Computed values

BaY₂PtO₅ in P4/mbm, #127 / DFT-r2SCAN / energy of formation: -2.96 eV per atom
KCuTe in P6₃/mmc, #194 / r2SCAN+rVV10 / energy of formation: -0.69 eV per atom